Computed values

formula, system, theory, remark, result
amorphous indium gallium oxide with an atomic In:Ga ratio of 3:1, "O atom (bonded to 3 In; 1.93 Å from the defect) at interstitial H (charge +1; as a hydroxyl; nearest metals Ga at 2.4 Å, In at 2.6 Å, In at 2.7 Å, In at 2.8 Å and In at 3.1 Å)", r2SCAN meta-GGA, "not checked against measurements; a learned potential made the glass; without the cell's charged background, about 0.2 eV higher per unit of positive charge; with the core hole its sign may differ", initial-state ΔBE(O 1s) vs. the O mean in the defect-free film -0.43 eV; initial-state ΔBE(O 1s) vs. the same atom without the defect 0.30 eV
"amorphous mixed oxide of indium, gallium and zinc in the atomic proportions 10:1:1", "O atom (bonded to 2 In and 1 Ga; 3.38 Å from the defect) at interstitial H (charge -1; as H on metal; nearest metals In at 1.8 Å, In at 2.8 Å, Zn at 2.9 Å, Ga at 3.2 Å and In at 3.2 Å)", r2SCAN meta-GGA, "not checked against measurements; a learned potential made the glass; usually not the lowest form at this charge; includes a lasting rearrangement of the glass; without the cell's charged background, about 0.2 eV higher per unit of positive charge; with the core hole its sign may differ", initial-state ΔBE(O 1s) vs. the O mean in the defect-free film -0.11 eV; initial-state ΔBE(O 1s) vs. the same atom without the defect -0.19 eV
amorphous indium gallium oxide with an atomic In:Ga ratio of 1:5, "O atom (neighbours Ga at 1.84 Å (which has 4 O), In at 2.13 Å (5 O), In at 2.18 Å (6 O); 2.51 Å from the defect) at an O vacancy (charge 0; the missing O was bonded to 1 In and 2 Ga; nearest metals Ga at 1.5 Å, Ga at 1.7 Å, In at 2.2 Å, Ga at 3.5 Å and Ga at 3.6 Å)", r2SCAN meta-GGA, not checked against measurements; a learned potential made the glass; with the core hole its sign may differ, initial-state ΔBE(O 1s) vs. the O mean in the defect-free film 0.36 eV; initial-state ΔBE(O 1s) vs. the same atom without the defect 0.47 eV
amorphous InGaZnO4 of low density (4.75 g/cm³), "O atom (neighbours Ga at 1.87 Å (which has 4 O), In at 2.07 Å (5 O), In at 2.24 Å (6 O); 1.81 Å from the defect) at an O vacancy (charge +2; the missing O was bonded to 2 In and 1 Ga; nearest metals Ga at 2.1 Å, In at 2.3 Å, In at 3.2 Å, In at 3.2 Å and Zn at 4.0 Å)", r2SCAN meta-GGA, "not checked against measurements; a learned potential made the glass; includes a lasting rearrangement of the glass; without the cell's charged background, about 0.2 eV higher per unit of positive charge; with the core hole its sign may differ", initial-state ΔBE(O 1s) vs. the O mean in the defect-free film 0.44 eV; initial-state ΔBE(O 1s) vs. the same atom without the defect 0.80 eV
amorphous indium zinc oxide with an atomic In:Zn ratio of 1:1, "O atom (bonded to 4 In; 2.62 Å from the defect) at interstitial H (charge -1; as H on metal; nearest metals In at 1.9 Å, In at 2.0 Å, In at 2.6 Å, In at 3.2 Å and In at 3.5 Å)", r2SCAN meta-GGA, "not checked against measurements; a learned potential made the glass; usually not the lowest form at this charge; without the cell's charged background, about 0.2 eV higher per unit of positive charge; with the core hole its sign may differ", initial-state ΔBE(O 1s) vs. the O mean in the defect-free film 0.01 eV; initial-state ΔBE(O 1s) vs. the same atom without the defect -0.07 eV
amorphous indium zinc oxide with an atomic In:Zn ratio of 1:2, "O atom (bonded to 1 In and 3 Zn; 3.31 Å from the defect) at an O vacancy holding one H (charge +1; as H on metal; the missing O was bonded to 2 In and 2 Zn; nearest metals Zn at 1.9 Å, In at 2.3 Å, Zn at 2.6 Å, In at 2.7 Å and Zn at 3.1 Å)", r2SCAN meta-GGA, "not checked against measurements; a learned potential made the glass; without the cell's charged background, about 0.2 eV higher per unit of positive charge; with the core hole its sign may differ", initial-state ΔBE(O 1s) vs. the O mean in the defect-free film 0.04 eV; initial-state ΔBE(O 1s) vs. the same atom without the defect 0.03 eV
amorphous In-Ga-Zn oxide (In:Ga:Zn = 1:4:1), "O atom (bonded to 3 Ga; 2.62 Å from the defect) at interstitial H (charge -1; as a hydroxyl; nearest metals Zn at 2.4 Å, Ga at 2.4 Å, Ga at 2.4 Å, Ga at 2.5 Å and Ga at 2.7 Å)", r2SCAN meta-GGA, "not checked against measurements; a learned potential made the glass; metals trap two of the electrons, and in HSE06 such forms are almost never as stable as charge +1; includes a lasting rearrangement of the glass; without the cell's charged background, about 0.2 eV higher per unit of positive charge; with the core hole its sign may differ", initial-state ΔBE(O 1s) vs. the O mean in the defect-free film 0.26 eV; initial-state ΔBE(O 1s) vs. the same atom without the defect 0.28 eV
"amorphous mixed oxide of indium, gallium and zinc in the atomic proportions 2:3:1", "O atom (bonded to 2 Ga and 1 Zn; 3.26 Å from the defect) at an O vacancy holding two H (charge +2; as one H on metal and a hydroxyl; the missing O was bonded to 2 In and 1 Ga; nearest metals Ga at 1.8 Å, In at 2.1 Å, In at 2.5 Å, Ga at 2.9 Å and Zn at 3.1 Å)", r2SCAN meta-GGA, "not checked against measurements; a learned potential made the glass; without the cell's charged background, about 0.2 eV higher per unit of positive charge; with the core hole its sign may differ", initial-state ΔBE(O 1s) vs. the O mean in the defect-free film 0.19 eV; initial-state ΔBE(O 1s) vs. the same atom without the defect 0.15 eV
amorphous In-Ga-Zn oxide (In:Ga:Zn = 1:2:1), "O atom (bonded to 1 In, 2 Ga and 1 Zn; 3.14 Å from the defect) at interstitial H (charge -1; as a hydroxyl; nearest metals Zn at 2.2 Å, Ga at 2.2 Å, In at 2.7 Å, Zn at 2.8 Å and Ga at 3.1 Å)", r2SCAN meta-GGA, "not checked against measurements; a learned potential made the glass; metals trap two of the electrons, and in HSE06 such forms are almost never as stable as charge +1; without the cell's charged background, about 0.2 eV higher per unit of positive charge; with the core hole its sign may differ", initial-state ΔBE(O 1s) vs. the O mean in the defect-free film 0.66 eV; initial-state ΔBE(O 1s) vs. the same atom without the defect -0.03 eV
amorphous In-Ga oxide (In:Ga = 2:1), "O atom (bonded to 2 In and 2 Ga; 3.05 Å from the defect) at interstitial H (charge -1; as H on metal; nearest metals Ga at 1.7 Å, In at 1.9 Å, In at 2.9 Å, In at 3.2 Å and Ga at 3.6 Å)", r2SCAN meta-GGA, "not checked against measurements; a learned potential made the glass; usually not the lowest form at this charge; without the cell's charged background, about 0.2 eV higher per unit of positive charge; with the core hole its sign may differ", initial-state ΔBE(O 1s) vs. the O mean in the defect-free film 0.91 eV; initial-state ΔBE(O 1s) vs. the same atom without the defect 0.04 eV
amorphous indium zinc oxide with an atomic In:Zn ratio of 2:1, "O atom (bonded to 3 In and 1 Zn; to 2 In and 2 Zn without the defect; 2.66 Å from the defect) at an O vacancy (charge +2; the missing O was bonded to 3 In; nearest metals In at 2.0 Å, In at 2.0 Å, In at 2.2 Å, In at 3.4 Å and In at 3.4 Å)", r2SCAN meta-GGA, "not checked against measurements; a learned potential made the glass; without the cell's charged background, about 0.2 eV higher per unit of positive charge; with the core hole its sign may differ", initial-state ΔBE(O 1s) vs. the O mean in the defect-free film -0.06 eV; initial-state ΔBE(O 1s) vs. the same atom without the defect 0.07 eV
"amorphous mixed oxide of indium, gallium and zinc in the atomic proportions 1:1:4", "O atom (bonded to 2 In, 1 Ga and 1 Zn; 3.54 Å from the defect) at an O vacancy with one H 4.2 Å away (charge -1; as H on metal; the missing O was bonded to 1 In and 3 Zn; the metals nearest to the vacant site are Ga at 1.5 Å, In at 1.8 Å, Zn at 2.5 Å, Zn at 2.6 Å and Zn at 3.3 Å)", r2SCAN meta-GGA, "not checked against measurements; a learned potential made the glass; metals trap two of the electrons, and in HSE06 such forms are almost never as stable as charge +1; without the cell's charged background, about 0.2 eV higher per unit of positive charge; with the core hole its sign may differ", initial-state ΔBE(O 1s) vs. the O mean in the defect-free film -0.05 eV; initial-state ΔBE(O 1s) vs. the same atom without the defect -0.18 eV
amorphous In-Ga-Zn oxide (In:Ga:Zn = 1:3:2), "O atom (neighbours Zn at 1.94 Å (which has 4 O), Zn at 2.01 Å (4 O), Zn at 2.06 Å (4 O), In at 2.17 Å (6 O)), defect-free, quenched sample 8", r2SCAN meta-GGA, not checked against measurements; a learned potential made the glass, initial-state ΔBE(O 1s) vs. the O mean in the defect-free film -0.13 eV
amorphous In-Ga-Zn oxide (In:Ga:Zn = 3:2:1), "O atom (bonded to 3 In and 1 Ga; 2.99 Å from the defect) at interstitial H (charge -1; as H on metal; nearest metals In at 1.8 Å, In at 1.9 Å, Ga at 2.9 Å, Ga at 3.0 Å and Ga at 3.1 Å)", r2SCAN meta-GGA, "not checked against measurements; a learned potential made the glass; usually not the lowest form at this charge; includes a lasting rearrangement of the glass; without the cell's charged background, about 0.2 eV higher per unit of positive charge; with the core hole its sign may differ", initial-state ΔBE(O 1s) vs. the O mean in the defect-free film 0.11 eV; initial-state ΔBE(O 1s) vs. the same atom without the defect -0.03 eV
"amorphous mixed oxide of indium, gallium and zinc in the atomic proportions 5:1:3", "O atom (bonded to 3 In and 1 Zn; 3.79 Å from the defect) at interstitial H (charge -1; as H on metal; nearest metals In at 1.8 Å, In at 2.0 Å, Zn at 2.5 Å, Zn at 2.7 Å and In at 2.9 Å)", r2SCAN meta-GGA, "not checked against measurements; a learned potential made the glass; usually not the lowest form at this charge; without the cell's charged background, about 0.2 eV higher per unit of positive charge; with the core hole its sign may differ", initial-state ΔBE(O 1s) vs. the O mean in the defect-free film -0.24 eV; initial-state ΔBE(O 1s) vs. the same atom without the defect 0.14 eV
amorphous In-Zn oxide (In:Zn = 5:1), "O atom (bonded to 3 In and 1 Zn; 3.94 Å from the defect) at interstitial H (charge -1; as H on metal; nearest metals In at 1.9 Å, In at 1.9 Å, In at 3.1 Å, In at 3.3 Å and Zn at 3.4 Å)", r2SCAN meta-GGA, "not checked against measurements; a learned potential made the glass; usually not the lowest form at this charge; without the cell's charged background, about 0.2 eV higher per unit of positive charge; with the core hole its sign may differ", initial-state ΔBE(O 1s) vs. the O mean in the defect-free film -0.03 eV; initial-state ΔBE(O 1s) vs. the same atom without the defect -0.13 eV
amorphous gallium zinc oxide with an atomic Ga:Zn ratio of 1:1, "O atom (neighbours Ga at 1.82 Å (which has 4 O), Ga at 1.83 Å (4 O), Zn at 2.05 Å (3 O); 2.93 Å from the defect) at an O vacancy holding two H (charge 0; as two H on metals; the missing O was bonded to 2 Ga and 1 Zn; nearest metals Ga at 1.7 Å, Ga at 2.0 Å, Zn at 2.4 Å, Zn at 3.0 Å and Zn at 3.3 Å)", r2SCAN meta-GGA, not checked against measurements; a learned potential made the glass; with the core hole its sign may differ, initial-state ΔBE(O 1s) vs. the O mean in the defect-free film 0.17 eV; initial-state ΔBE(O 1s) vs. the same atom without the defect 1.00 eV
non-crystalline Ga2O3, "O atom (bonded to 3 Ga; 3.55 Å from the defect) at interstitial H (charge -1; as a hydroxyl; nearest metals Ga at 2.5 Å, Ga at 2.5 Å, Ga at 2.7 Å, Ga at 3.2 Å and Ga at 3.2 Å)", r2SCAN meta-GGA, "not checked against measurements; a learned potential made the glass; metals trap two of the electrons; without the cell's charged background, about 0.2 eV higher per unit of positive charge; with the core hole its sign may differ", initial-state ΔBE(O 1s) vs. the O mean in the defect-free film -0.41 eV; initial-state ΔBE(O 1s) vs. the same atom without the defect -0.59 eV
amorphous gallium zinc oxide with an atomic Ga:Zn ratio of 1:2, "O atom (bonded to 4 Zn; 2.86 Å from the defect) at interstitial H (charge -1; as a hydroxyl; nearest metals Zn at 2.4 Å, Zn at 2.4 Å, Ga at 2.5 Å, Zn at 2.9 Å and Zn at 3.1 Å)", r2SCAN meta-GGA, "not checked against measurements; a learned potential made the glass; metals trap two of the electrons, and in HSE06 such forms are almost never as stable as charge +1; includes a lasting rearrangement of the glass; without the cell's charged background, about 0.2 eV higher per unit of positive charge; with the core hole its sign may differ", initial-state ΔBE(O 1s) vs. the O mean in the defect-free film -0.16 eV; initial-state ΔBE(O 1s) vs. the same atom without the defect 0.14 eV
amorphous gallium zinc oxide with an atomic Ga:Zn ratio of 2:1, "O atom (bonded to 2 Ga and 2 Zn; 3.24 Å from the defect) at interstitial H (charge -1; as a hydroxyl; nearest metals Ga at 2.4 Å, Zn at 2.5 Å, Zn at 2.7 Å, Ga at 3.2 Å and Ga at 3.2 Å)", r2SCAN meta-GGA, "not checked against measurements; a learned potential made the glass; metals trap two of the electrons; without the cell's charged background, about 0.2 eV higher per unit of positive charge; with the core hole its sign may differ", initial-state ΔBE(O 1s) vs. the O mean in the defect-free film 0.82 eV; initial-state ΔBE(O 1s) vs. the same atom without the defect -0.17 eV
amorphous Ga-Zn oxide (Ga:Zn = 5:1), "O atom (of a hydroxyl; neighbours Ga at 1.88 Å (which has 5 O), Ga at 2.09 Å (5 O); H at 0.990 Å; 0.99 Å from the defect) at interstitial H (charge -1; as a hydroxyl; nearest metals Zn at 2.3 Å, Ga at 2.3 Å, Ga at 2.4 Å, Ga at 2.7 Å and Ga at 3.0 Å)", r2SCAN meta-GGA, "not checked against measurements; a learned potential made the glass; metals trap two of the electrons; includes a lasting rearrangement of the glass; without the cell's charged background, about 0.2 eV higher per unit of positive charge; with the core hole its sign may differ", initial-state ΔBE(O 1s) vs. the O mean in the defect-free film 0.86 eV; initial-state ΔBE(O 1s) vs. the same atom without the defect 0.98 eV
"amorphous mixed oxide of indium, gallium and zinc in the atomic proportions 2:1:3", "O atom (bonded to 2 In, 1 Ga and 1 Zn; 3.10 Å from the defect) at an O vacancy (charge 0; the missing O was bonded to 1 In, 1 Ga and 1 Zn; nearest metals Ga at 1.7 Å, Zn at 1.7 Å, In at 2.2 Å, In at 3.0 Å and Zn at 3.3 Å)", r2SCAN meta-GGA, not checked against measurements; a learned potential made the glass; with the core hole its sign may differ, initial-state ΔBE(O 1s) vs. the O mean in the defect-free film 0.35 eV; initial-state ΔBE(O 1s) vs. the same atom without the defect 0.04 eV
amorphous In2O3, "O atom (bonded to 3 In; 3.28 Å from the defect) at an O vacancy holding two H (charge +2; as one H on metal and a hydroxyl; the missing O was bonded to 3 In; nearest metals In at 2.2 Å, In at 2.3 Å, In at 2.4 Å, In at 3.2 Å and In at 3.2 Å)", r2SCAN meta-GGA, "not checked against measurements; a learned potential made the glass; without the cell's charged background, about 0.2 eV higher per unit of positive charge; with the core hole its sign may differ", initial-state ΔBE(O 1s) vs. the O mean in the defect-free film 0.03 eV; initial-state ΔBE(O 1s) vs. the same atom without the defect -0.01 eV
amorphous In-Ga-Zn oxide (In:Ga:Zn = 2:1:2), "O atom (bonded to 1 In and 3 Zn; 3.85 Å from the defect) at interstitial H (charge +1; as a hydroxyl; nearest metals Zn at 2.3 Å, Ga at 2.5 Å, Zn at 2.5 Å, In at 2.7 Å and Ga at 2.9 Å)", r2SCAN meta-GGA, "not checked against measurements; a learned potential made the glass; without the cell's charged background, about 0.2 eV higher per unit of positive charge; with the core hole its sign may differ", initial-state ΔBE(O 1s) vs. the O mean in the defect-free film 0.14 eV; initial-state ΔBE(O 1s) vs. the same atom without the defect 0.33 eV